Computed values

Formula	Symmetry	Functional	E_form [eV/atom]
HfReS2Te2	#44	PET-MAD-S 1.6 (machine-learned potential)	-0.81